Simulation summary

fourfold-coordinated vacancy adjacent to one Sn dopant in polar HfO₂ at Δμ(O) = −3.9 eV by VASP (HSE06 single points, Freysoldt) -> trap depth Et for the first electron 2.94 eV, optical trap depth of the first electron 4.56 eV, defect correlation energy U -0.443 eV